Computed values

| formula | case | functional | result |
|---|---|---|---|
| 2H-aluminum nitride | Sc-H pair (Sc_Al–H_i), charge -1, atom: Al with 1 H at 1.78 Å and 4 N at 1.88 to 1.96 Å, 1.8 Å from the defect | r²SCAN | QTAIM atomic charge of Al in the ground state 2.41 e; shift in the QTAIM atomic charge of Al from its value in the defect-free crystal 0.01 e |
| (101) face of alpha-cristobalite (SiO2) bearing 4.9 fluorine atoms per square nanometer | Al atom (bonded to O and 2 C, and to O of the surface) of intact adsorbed AlMe2(OiPr), at a coverage of 0.61/nm² | r²SCAN on r²SCAN+rVV10 geometries | atoms-in-molecules (AIM) charge on Al in the ground state 2.34 e; Bader charge of Al with the core hole (hole charge included) 2.53 e; Bader electron gain ΔN of the adsorbate in response to core ionization (overestimates the transferred charge) 0.15 |